Calculated properties

Formula, Method, Remark, 0 K thermochemical limit for the reaction [eV]
gas-phase dissociative electron attachment e⁻ + GeEtCl3 → GeCl3 + C2H5⁻, CCSD(T)//ωB97X-D3(BJ), not checked against measurements, 3.58
gas-phase dissociative electron attachment e⁻ + TaEtCl3 → TaEtCl2 + Cl⁻, CCSD(T)//ωB97X-D3(BJ), not checked against measurements; a ground state's spin is unsure, 1.10